alpha-Al2O3, Y–H complex (Y_Al–H_i), charge +1, atom: Y with 7 O at 2.04 to 3.06 Å, part of the defect by r²SCAN -> Bader charge of Y (ground state) 2.18 e
gas-phase reaction SiH2Cl2 + CH3CH2OH → SiH2ClOCH2CH3 + HCl by ωB97X-D3(BJ) -> activation entropy at 298 K and 1 bar (from separated reactants, singlet path) -172.8 J/(mol K), zero-point contribution to the activation enthalpy (from separated reactants, singlet path) 0.6 kJ/mol
one O atom on free-standing graphene with a divacancy whose 4 rim atoms each carry one H by HSE06-D3(BJ) on r2SCAN+rVV10 geometries (remark: r2SCAN+rVV10 missed the one such barrier measured; only between two bound sites, not for getting free; a lower state that displaces an atom of the sheet isn't counted; partly strain, at r2SCAN+rVV10's lattice constant) -> barrier to pass through the sheet from its deepest site 1.51 eV
GaInZnO4 (space group R3m), substitutional Ag impurity at the Zn site (Ag_Zn), ordered model, q = +1, n_def = 1×10²⁰ cm⁻³, without phonon-carrier scattering by HSE06 (partly with r2SCAN force constants) + T-matrix and Boltzmann transport (remark: the same calculation in r2SCAN missed its lab check on dopants that give free carriers; the real, disordered material conducts heat much less well) -> mean phonon-defect scattering rate from the mass change alone (0.5 THz) 0.0022 ns⁻¹, mean phonon-defect scattering rate from the mass change alone (1 THz) 0.040 ns⁻¹, mean phonon-defect scattering rate from the mass change alone (1.5 THz) 0.27 ns⁻¹, mean phonon-defect scattering rate from the mass change alone (2 THz) 1.3 ns⁻¹, mean phonon-defect scattering rate from the mass change alone (3 THz) 15 ns⁻¹, mean phonon-defect scattering rate from the mass change alone (4 THz) 32 ns⁻¹
amorphous indium gallium zinc oxide with an atomic ratio of In:Ga:Zn = 5:1:3, O atom (bonded to 1 Ga and 2 Zn; 3.95 Å from the defect) at two interstitial H from a split H2 (charge 0; as one H on metal and a hydroxyl; the metals nearest to either H are Zn at 1.7 Å, Zn at 2.0 Å, In at 2.5 Å, In at 2.6 Å and In at 2.6 Å) by LAK on r2SCAN geometries (remark: such values missed their lab check; a learned potential made the glass) -> quadrupole coupling C_Q of ¹⁷O 2.98 MHz
w-AlN, B–Mg complex (B_Al–Mg_Al), spin-1/2 center with charge 0, near-Cs symmetry by PBEsol on HSE06 geometries -> net spin on all the Al atoms 0.02 electrons, net spin on all the B atoms 0.00 electrons, net spin on all the Mg atoms 0.00 electrons, net spin on all the N atoms 0.97 electrons
fluorine incorporated in place of oxygen in an amorphous In-Ga-O network (In-to-Ga ratio of 1 to 5), at an O site with original Ga–O bond lengths of 1.84, 1.90 and 1.98 Å by DD-PBE0 (remark: a learned potential made the glass; not checked against measurements; one site in one model; one of its charges may have a lower form) -> transition level below conduction band (+1/-1) -0.41 eV
amorphous indium gallium zinc oxide with an atomic ratio of In:Ga:Zn = 1:4:1, O atom (bonded to 3 Ga at 1.88 to 2.00 Å), melt-quench model no. 3, without defects by HSE06 on r2SCAN geometries (remark: such values missed their lab check; a learned potential made the glass) -> quadrupole coupling C_Q of ¹⁷O 4.50 MHz
m-HfO2, C–Nb complex (C_O–Nb_Hf), charge +2, spin 1/2, on the O site with 3 Hf at a mean 2.08 Å, about C1 symmetry, nucleus: O with 1 Nb at 1.99 Å and 2 Hf at 2.12 to 2.20 Å, 2.59 Å from the atom with the most spin by PBEsol on HSE06 geometries -> isotropic ¹⁷O hyperfine coupling a -9.01 MHz, axial ¹⁷O hyperfine coupling b (A∥ = a + 2b) -10.9 MHz, quadrupole coupling eQVzz/h of ¹⁷O -1.57 MHz, net spin on the atom (in its Voronoi cell) 0.075 electrons
mono-H-terminated Si(111), one H per top-layer Si, etch step (*Si)SiI3 + I(g) → *Si• + SiI4(g) (I• breaking the last Si-Si back bond; once the site has reacted with 2 HI), 1.15 nm² supercell by rev-vdW-DF2//r2SCAN+rVV10 (remark: not checked against measurements; its electronic state is in doubt; other bonds change too; without the halogen atom's spin-orbit coupling) -> reaction energy (from the separated reactants to the separated products) -1.44 eV
Al-terminated NiAl(100) with one Ni atom 4.3 Å below the surface replaced by Sn by r2SCAN+rVV10 on rescaled rev-vdW-DF2 geometries (remark: the same calculation in rev-vdW-DF2 missed its lab check on pure metals; the clean slab may be magnetic) -> substitution energy (Sn taken from solid α-Sn, Ni returned to ferromagnetic solid Ni) 3.77 eV
Nb2N (space group P-31m), vacancy-assisted K migration, occupying the Nb lattice site, associated with a missing Nb atom by r²SCAN -> Bader charge of K (in the lowest state) 0.61 e, magnetic moment of K (in the lowest state) 0 μB, relaxation volume (in the lowest state) -0.2 Å³, shortest K-N distance (in the lowest state) 2.67 Å, shortest K-Nb distance (in the lowest state) 2.77 Å
COOH on Rh(111) in the presence of preadsorbed EtCp (1.9 ligands/nm²), supercell area of 1.57 nm² by optB88-vdW//rev-vdW-DF2 (remark: the same calculation in rev-vdW-DF2 missed its lab check on clean surfaces) -> formation energy (against H2O(g), CH4(g) and H2(g)) 1.01 eV
an O vacancy with added NH near the interface of amorphous HfO2 on amorphous In2O3, 1.0 Å into the amorphous HfO2 from interface 1 by r²SCAN (remark: one site in one model; shallow levels aren't counted; the passivant doesn't stay bonded at the defect; the defect moves or rebonds away from this site; a nearby site is lower; a lower state of another sort isn't counted; includes a wider rearrangement of the stack; a more oxidized form may be more stable; its depth differs with its charge) -> stable charge with the Fermi level at the VBM of amorphous In2O3 6 e
[Ag(C2O4)2(H2O)]³⁻ anion in water, tetrahedral, singlet, ligand bound by 3 carboxyl O; ligand, in any protonation state: oxalate by ωB97M-V/SMD//B3LYP-D4 with 12 explicit outer waters -> total intrinsic atomic orbital charge on the outer waters -0.67 e
heavily doped InAs (F-43m) with 3.12% substitution of In by Pb ([Pb] = 5.6×10²⁰ cm⁻³), ordered doping with neutral centers, lattice parameters constrained to undoped r2SCAN+rVV10 values, excluding spin-orbit coupling by r²SCAN (remark: not checked against measurements; the moment in the relaxation may come from a coarse k-mesh; its carriers are neither clearly free nor bound) -> magnetic moment per dopant 0.12 μB
In2O3 in the amorphous state, In atom (bonded to 5 O; 3.49 Å from the defect) at interstitial H (charge +1; as a hydroxyl; nearest metals In at 2.6 Å, In at 2.7 Å, In at 3.1 Å, In at 3.3 Å and In at 3.4 Å) by HSE06 on r2SCAN geometries (remark: such values missed their lab check, which had only other elements; a learned potential made the glass; includes a lasting rearrangement of the glass) -> quadrupole coupling C_Q of ¹¹⁵In 265 MHz
Ge DB backed by three O atoms near the Ge(111)/GeO2 interface, 5.9 Å into a-GeO2 from interface 2, E_F = E_VBM(Ge), H2 molecule reference by HISS (remark: one site in one model; its depth differs with its charge; not checked against measurements) -> formation energy from the H-passivated site (charge +1) 1.02 eV
bare monoclinic ZrO2(-111), C atom (bonded to 3 H and C; 1.8 Å above the adsorbate-free surface's top heavy atom) of intact adsorbed GaEt3, coverage 0.75 per nm² by HSE06 ΔSCF on r2SCAN+rVV10 geometries (remark: not checked against measurements) -> core-level C 1s binding-energy shift (relative to C bonded to 3 H and C in gaseous GaEt3) -0.70 eV
SiH2CH3 adsorbed on Si-terminated TaSi2(10-12) precovered with 9.2 Cl per nm², 1.53 nm² cell by rev-vdW-DF2 (remark: this method missed its lab check on clean surfaces; the surface itself rearranges; the layer rearranges into a higher form than its reference, and a lower one may exist; an adsorbed state may be short-lived; the layer has a lower arrangement that the search missed; may include a further rebuilding of the surface; the layer is metastable) -> formation energy (against CH4(g), SiH4(g) and H2(g)) 0.78 eV, change in adsorption energy from the clean surface (positive if weaker) 1.61 eV
bare NiSi (010) substrate (Pnma axes, b < a, c), surface Ni atom (bonded to 4 Si, and to C of the adsorbate; 0.1 Å above the adsorbate-free surface's top heavy atom) beside intact adsorbed CpH, adsorbate coverage of 0.89 per nm² by r2SCAN on r2SCAN+rVV10 geometries (remark: the thin slab distorts; the surface is metastable, as it has a lower form) -> Bader charge of Ni (ground state) -0.40 e, Bader charge of Ni (with the core hole, counting its charge) -0.01 e
gaseous YCl2(SH), name: dichloro(sulfanyl)yttrium by binary-encounter-Bethe (BEB) theory on G0W0 levels//ωB97X-D3(BJ) (remark: not checked against measurements) -> total electron-impact ionization cross section at 12 eV 0.567 Å², total electron-impact ionization cross section at 15 eV 3.22 Å², total electron-impact ionization cross section at 20 eV 7.19 Å², total electron-impact ionization cross section at 30 eV 11.9 Å², total electron-impact ionization cross section at 50 eV 15.2 Å², total electron-impact ionization cross section at 70 eV 15.6 Å²
Si0.5Ge0.5(100), with OH on each dimer's Si and H on its Ge, on alternate sides of the row, etch step (*GeH)(*Si)2Si(OH) + HF(g) + HF(g) → (*GeH)(*Si)2SiF + HF(g) + H2O(g) (HF replacing OH, with a second HF as the proton's relay), at the Si that starts bonded to O at 1.66, Si at 2.35, Si at 2.36 and Ge at 2.47 Å, whose 1.66 Å bond breaks, 1.22 nm² cell by HSE06-D3(BJ)//r2SCAN+rVV10 (remark: r2SCAN+rVV10 missed its lab check on barriers; one random arrangement of the alloy) -> activation barrier (from the adsorbed state) 1.03 eV, transition-state energy (relative to the separated reactants) -0.29 eV, reverse barrier (from the adsorbed products) 0.82 eV, overall barrier (largest rise from any state to a later one, desorption included) 1.03 eV
GaSb (F-43m) with C on 3.12% of the Ga sites (5.5×10²⁰ cm⁻³), periodic array of neutral dopants, at the undoped r2SCAN+rVV10 lattice by r²SCAN (remark: not checked against measurements) -> theoretical change in the band gap from the dopants' lattice strain alone 0.095 eV